DFT results

Calculations on WFePt2 (100) (I4/mmm, No. 139) (d_slab = 3.8 Å) with DFT-r2SCAN yield an electronic DOS in a window of about ±0.2 eV centered on the Fermi energy of 0.589 states/eV per atom, an electron spin polarization in an energy window around EF of -7.00 % and a highest spin magnetic moment among all atomic sites of 3.077 μB.
Calculations on La2Zn4Ge2CN (C2/m, No. 12) with PET-OMAD-S (machine-learned potential) yield a formation energy of -0.33 eV per atom.